monoclinic Ni2Ti4O9F2 (space group C2/m, no. 12) by r2SCAN meta-GGA => calculated E_CBM − E_VBM over the mesh k-points only (may exceed the true Eg, taken as 0 if below 0.1 eV) 1.73 eV
orthorhombic La4Mn3NiSi4 (space group Pmm2, no. 25) by MACE-MPA-0 (machine-learned potential) => atomic volume 20.8 Å³/atom
InGaAl2P4 (space group R3m), +1.5% uniaxial strain along [0001], other dimensions held by DFT (PBEsol) => mean NN distance 2.397 Å, min. Al–1NN distance 2.374 Å, longest Al bond length in the first coordination shell 2.399 Å
monoclinic PtWSe2Te2 (space group Pm, no. 6) by TPSS => mean density of states in a window of roughly ±0.2 eV centred on EF 0.373 states/eV per atom